Calculated properties

* Y2TaNbO8 [Cm], vanadium dopant on a Ta site, 1 of 4 replaced: HSE06 hybrid DFT a-axis length 13.36 Å, lattice parameter b 3.993 Å, length of lattice vector c 7.062 Å, average distance from the dopant site to its 6 nearest neighbors 1.944 Å, volume change per atom -0.547 %
* SrPb2F6 [Immm], neutral F vacancy (10-fold site), 36-atom cell: GGA-PBEsol total magnetization of the cell 1 μ_B, largest on-site spin moment 0.089 μ_B
* Hg3Zn3S2Se4 [P3m1], neutral point defect Va_S (next to 4 Hg), supercell size: 48 atoms, reference: pure elements: r2SCAN meta-GGA formation enthalpy 1.18 eV
* SrCa2Te3 [P-3m1], (10-10) surface, 11.8 Å film: HSE06 hybrid DFT calculated direct band gap 1.261 eV
* RuPdGa2 [Fm-3m]: PET-OMat-S (machine-learned potential) volume 14.3 Å³ per atom
* Mo2Ru3Ni [P3m1], (11-20) surface, film thickness 4.1 Å: r2SCAN meta-GGA average nearest-neighbour interatomic distance 2.468 Å, distance between the top and bottom atomic planes of the slab 2.581 Å, minimum nearest-neighbour distance 2.265 Å
* Nb3Al2C [P4132], (001) surface, 3.5 Å film: HSE06 hybrid DFT (remark: doubtful) work function φ 3.99 eV
* Ga4Ge2SeS [I-4]: r2SCAN meta-GGA enthalpy of formation -0.37 eV atom⁻¹